{"compound": "FeN4", "space_group": "P-1", "method": "HSE", "magnetic moment [μB per atom]": 0.00}
{"compound": "InS", "space_group": "Pnnm", "system": "Zn substituting for S, 1 in 16", "method": "LDA", "remark": "doubtful: it includes the strain energy of another functional's geometry", "substitution energy [eV]": 2.13}
{"compound": "SrMn2C2", "space_group": "I4/mmm", "method": "SevenNet-l3i5 (machine-learned potential)", "elastic constant C44 [GPa]": 22.72, "Poisson's ratio (Hill average)": 0.308, "longitudinal speed of sound in a polycrystal [km/s]": 5.500, "transverse speed of sound in a polycrystal [km/s]": 2.894, "elastic Debye temperature [K]": 408.9}
{"compound": "TiNb3C2P2", "space_group": "P3m1", "system": "(11-20) facet, d_slab = 4.9 Å", "method": "LDA", "remark": "doubtful: it includes the strain energy of another functional's geometry", "surface energy [J/m²]": 2.92}
{"compound": "In4NP2As", "space_group": "Pm", "system": "neutral As-on-N antisite defect, 32-atom simulation cell", "method": "M06-SX", "computed gap between filled and empty levels [eV]": 0.065}
{"compound": "LiNbO3-type ZnTiO3", "space_group": "R3c", "system": "Sc replacing Zn, 1 in every 8 substituted", "method": "GGA-PBEsol", "substitution energy [eV]": -4.15}
{"compound": "Ti3Pt2PdZn2Al", "space_group": "Amm2", "system": "(010) surface, 19.3 Å film", "method": "r²SCAN", "mean distance to the nearest neighbour [Å]": 2.621, "distance between the film's outermost nuclei [Å]": 17.53, "shortest distance between two atoms [Å]": 2.520}
{"compound": "Ga2Al3", "space_group": "R-3m", "system": "(10-11) surface, 5.0 Å film", "method": "HSE", "work function [eV]": 3.93}
{"compound": "RhCo3Pt", "space_group": "R3m", "system": "(11-20) facet, d_slab = 7.8 Å", "method": "r2SCAN+rVV10", "magnetic moment [μB per atom]": 1.44}
{"compound": "CsO4Br", "space_group": "I4_1/amd", "method": "WC", "remark": "doubtful: it includes the strain energy of another functional's geometry", "formation energy [eV per atom]": -0.45}
{"compound": "KCdSbCl6", "space_group": "P312", "system": "(11-20) facet, d_slab = 13.7 Å", "method": "r²SCAN", "electron affinity [eV]": 3.24}
{"compound": "Sr2Sb2Te", "space_group": "I4/mmm", "system": "(101) facet, d_slab = 12.5 Å", "method": "r²SCAN", "surface energy [J/m²]": 0.38}